First-principles data

r2SCAN+rVV10 run on TlTaS2 in P63/mmc finished: volume = 20.7 Å³/atom
r²SCAN run on ScW2Mo in P4/nmm finished: shear modulus = 83 GPa, Young's modulus = 211 GPa